Mo2VReTe8 (#44), point defect Mo_i×, 24-atom cell, from the pure elements by LDA (remark: doubtful: it includes the strain energy of another functional's geometry) => formation enthalpy 1.5 eV
LaRhPd2Al4 (R-3m), neutral Al-on-Rh antisite, 32-atom cell, from the pure elements by PET-OMat-S (machine-learned potential) => formation enthalpy 2.2 eV